{"compound": "Ba4Sr4Ge4AsSe15", "space_group": "Cm", "method": "DFT-r2SCAN", "theoretical largest eigenvalue gap in the neighborhood of the Fermi level [eV]": 1.325, "theoretical energy gap between occupied and unoccupied states [eV]": 0.340}
{"compound": "InGa6P2As5", "space_group": "Cm", "method": "DFT-r2SCAN", "theoretical largest eigenvalue gap in the neighborhood of the Fermi level [eV]": 1.099, "theoretical energy gap between occupied and unoccupied states [eV]": 1.099}
{"compound": "Ba₂VO₄", "space_group": "P2₁/c", "system": "Br substituting for O (site 4 of 4), 1 in 16", "method": "DFT-HSE06", "theoretical largest eigenvalue gap in the neighborhood of the Fermi level [eV]": 2.455, "theoretical energy gap between occupied and unoccupied states [eV]": 2.455, "total magnetic moment per cell [μ_B]": 5}
{"compound": "YAlO3", "space_group": "R-3c", "system": "neutral Al vacancy, 40-atom cell", "method": "DFT (LDA)", "theoretical largest eigenvalue gap in the neighborhood of the Fermi level [eV]": 4.834, "theoretical energy gap between occupied and unoccupied states [eV]": 0.048}
{"compound": "ordered Ga₀.₈₇₅Al₀.₁₂₅P₀.₇₅As₀.₂₅", "space_group": "Cmm2", "system": "Sn substituting for As, 1 in 4", "method": "DFT-HSE06", "remark": "doubtful: the run may have ended in a false, metastable or unconverged electronic or spin state", "theoretical largest eigenvalue gap in the neighborhood of the Fermi level [eV]": 0.477}
{"compound": "NaH2S2O4", "space_group": "C2", "system": "Se substituting for S (2-fold site), 1 in 8", "method": "DFT (LDA)", "theoretical largest eigenvalue gap in the neighborhood of the Fermi level [eV]": 3.348, "theoretical energy gap between occupied and unoccupied states [eV]": 3.348}
{"compound": "KAgSiF₆", "space_group": "P312", "system": "Mg substituting for Ag, 1 in 6", "method": "DFT-PBEsol", "theoretical largest eigenvalue gap in the neighborhood of the Fermi level [eV]": 1.703, "theoretical energy gap between occupied and unoccupied states [eV]": 0.432}
{"compound": "rutile (titania)", "system": "Ge substituting for O, 1 in 32", "method": "DFT-r2SCAN", "remark": "doubtful: two programs disagree under PBEsol", "theoretical largest eigenvalue gap in the neighborhood of the Fermi level [eV]": 2.033, "observed": "undoped TiO2 (rutile, P42/mnm): band gap 3.0 eV (direct)"}
{"compound": "InGa₅P₂As₄", "space_group": "Pmm2", "system": "neutral P on the As site (site 3 of 4), 24-atom cell", "method": "DD-PBE0", "theoretical largest eigenvalue gap in the neighborhood of the Fermi level [eV]": 1.088, "theoretical energy gap between occupied and unoccupied states [eV]": 1.088}
{"compound": "brownmillerite-type dicalcium aluminate", "system": "Pd substituting for Ca, 1 in 8", "method": "r2SCAN+rVV10", "remark": "doubtful", "theoretical largest eigenvalue gap in the neighborhood of the Fermi level [eV]": 1.882}
{"compound": "SnBi4S7", "space_group": "P-3m1", "system": "Cl substituting for S (site 2 of 4), 1 in 21", "method": "DFT-HSE06", "theoretical largest eigenvalue gap in the neighborhood of the Fermi level [eV]": 0.864, "theoretical energy gap between occupied and unoccupied states [eV]": 0.000}
{"compound": "silver tetrabromomercurate", "space_group": "I-42m", "system": "neutral Ar interstitial, 35-atom cell", "method": "MS0", "theoretical largest eigenvalue gap in the neighborhood of the Fermi level [eV]": 1.369, "theoretical energy gap between occupied and unoccupied states [eV]": 1.369}
{"compound": "YCuOSe", "space_group": "P4/nmm", "system": "Li substituting for Cu, 1 in 8", "method": "GW (G0W0 from PBEsol)", "theoretical largest eigenvalue gap in the neighborhood of the Fermi level [eV]": 2.217, "theoretical energy gap between occupied and unoccupied states [eV]": 2.217, "observed": "undoped YCuOSe (P4/nmm): optical gap 2.58 eV (polycrystal, bulk sample)"}
{"compound": "pyrite-type GeN₂", "system": "F substituting for N, 3.12% F", "method": "mBJ", "theoretical largest eigenvalue gap in the neighborhood of the Fermi level [eV]": 3.298, "theoretical energy gap between occupied and unoccupied states [eV]": 3.298}
{"compound": "Ge8S3Se4Te", "space_group": "Cm", "method": "TASK", "theoretical largest eigenvalue gap in the neighborhood of the Fermi level [eV]": 0.341, "theoretical energy gap between occupied and unoccupied states [eV]": 0.341}
{"compound": "quicklime", "system": "Cd substituting for Ca, 1 in 16", "method": "WC", "theoretical largest eigenvalue gap in the neighborhood of the Fermi level [eV]": 3.649, "theoretical energy gap between occupied and unoccupied states [eV]": 3.649, "observed": "undoped CaO (rocksalt, Fm-3m): band gap 6.9 eV"}
{"compound": "Rb₂H₂SeO₂Cl₄", "space_group": "Cmc2₁", "system": "neutral Li interstitial, 44-atom cell", "method": "DD-RSH-CAM", "remark": "doubtful", "theoretical largest eigenvalue gap in the neighborhood of the Fermi level [eV]": 4.025}
{"compound": "chalcopyrite AgInS2", "space_group": "I-42d", "system": "Ti substituting for In, 1 in 10", "method": "DFT (LDA)", "remark": "doubtful: the moment doesn't fit the electron count, so bands are partly filled on this k-mesh", "theoretical largest eigenvalue gap in the neighborhood of the Fermi level [eV]": 0.485, "theoretical energy gap between occupied and unoccupied states [eV]": 0.000, "observed": "undoped AgInS2 (chalcopyrite, I-42d): band gap 1.9 eV"}
{"compound": "Mg2Zn4S5Te", "space_group": "P3", "system": "neutral Zn vacancy (next to 4 S), 36-atom cell", "method": "r2SCAN+D3(BJ)-ATM", "theoretical largest eigenvalue gap in the neighborhood of the Fermi level [eV]": 2.915, "theoretical energy gap between occupied and unoccupied states [eV]": 0.000}
{"compound": "LiGaSi₂O₆ clinopyroxene", "space_group": "C2/c", "system": "Sb substituting for Si, 1 in 8", "method": "r2SCAN+D3(BJ)", "remark": "doubtful", "theoretical largest eigenvalue gap in the neighborhood of the Fermi level [eV]": 2.041}
{"compound": "chalcopyrite ZnGeSb₂", "system": "Cd substituting for Zn, 1 in 8", "method": "DFT-HSE06", "theoretical largest eigenvalue gap in the neighborhood of the Fermi level [eV]": 0.418, "theoretical energy gap between occupied and unoccupied states [eV]": 0.418}
{"compound": "Hf₃S₂SeTe₃", "system": "neutral S vacancy in a sheet, 36-atom cell", "method": "DFT-HSE06", "remark": "doubtful: the k-mesh, or the interpolation on it, may be too coarse", "theoretical largest eigenvalue gap in the neighborhood of the Fermi level [eV]": 0.642, "total magnetic moment per cell [μ_B]": 0.000, "maximum atom-resolved spin moment [μ_B]": 0.000}
{"compound": "2H-tungsten telluride", "space_group": "P6₃/mmc", "system": "Ru substituting for W, 12.5% Ru", "method": "LC-ωPBE", "theoretical largest eigenvalue gap in the neighborhood of the Fermi level [eV]": 4.316, "theoretical energy gap between occupied and unoccupied states [eV]": 4.316, "observed": "WTe2 (1T', 6-layer polytype): band gap 0.06 eV (quantum spin Hall monolayer on bilayer graphene/6H-SiC, scanning tunneling spectroscopy)"}
{"compound": "tellurium dioxide", "space_group": "C2/c", "system": "Fe substituting for Te, 1 in 8", "method": "MN15", "theoretical largest eigenvalue gap in the neighborhood of the Fermi level [eV]": 3.178, "theoretical energy gap between occupied and unoccupied states [eV]": 3.178, "total magnetic moment per cell [μ_B]": 4, "maximum atom-resolved spin moment [μ_B]": 3.543, "observed": "undoped TeO2 (amorphous): optical gap 3.79 eV (UV optical absorption)"}
{"compound": "Ba2Mg2Sb2O", "space_group": "P63/mmc", "system": "neutral Ba vacancy (6-fold site), 42-atom cell", "method": "DFT-HSE06", "theoretical largest eigenvalue gap in the neighborhood of the Fermi level [eV]": 1.258, "theoretical energy gap between occupied and unoccupied states [eV]": 0.000}
{"compound": "Zn₇S₅Se₂", "space_group": "Imm2", "method": "DFT-HSE06", "theoretical largest eigenvalue gap in the neighborhood of the Fermi level [eV]": 2.853, "theoretical energy gap between occupied and unoccupied states [eV]": 2.853}
{"compound": "KCuH₂", "space_group": "C2/m", "method": "BEEF-vdW", "theoretical largest eigenvalue gap in the neighborhood of the Fermi level [eV]": 1.472, "theoretical energy gap between occupied and unoccupied states [eV]": 1.472}
{"compound": "Sr2ScBiO6", "space_group": "P21/c", "system": "Ba substituting for Sr, 1 in 8", "method": "r2SCAN+rVV10+SOC", "theoretical largest eigenvalue gap in the neighborhood of the Fermi level [eV]": 2.618, "theoretical energy gap between occupied and unoccupied states [eV]": 2.618}
{"compound": "CsRbAg₂HfSe₄", "space_group": "P2", "method": "DFT-HSE06", "theoretical largest eigenvalue gap in the neighborhood of the Fermi level [eV]": 2.586, "theoretical energy gap between occupied and unoccupied states [eV]": 2.586}
{"compound": "Nb₂FePtSn₂", "space_group": "I-42d", "method": "vdW-DF-cx", "theoretical largest eigenvalue gap in the neighborhood of the Fermi level [eV]": 0.546, "theoretical energy gap between occupied and unoccupied states [eV]": 0.546}
{"compound": "Ba₂MgUO₆", "space_group": "Fm-3m", "system": "neutral Ba vacancy, 40-atom cell", "method": "DFT-r2SCAN", "theoretical largest eigenvalue gap in the neighborhood of the Fermi level [eV]": 2.241, "theoretical energy gap between occupied and unoccupied states [eV]": 0.000}
{"compound": "cubic lanthana", "space_group": "Ia-3", "system": "Ta substituting for La (site 1 of 2), 1 in 16", "method": "DFT-HSE06", "theoretical largest eigenvalue gap in the neighborhood of the Fermi level [eV]": 3.970, "theoretical energy gap between occupied and unoccupied states [eV]": 0.000, "total magnetic moment per cell [μ_B]": 2, "maximum atom-resolved spin moment [μ_B]": 0.041, "observed": "La2O3 (C-form, Ia-3): optical gap 5.6 eV (film, onset of strong absorption, UV absorption edge)"}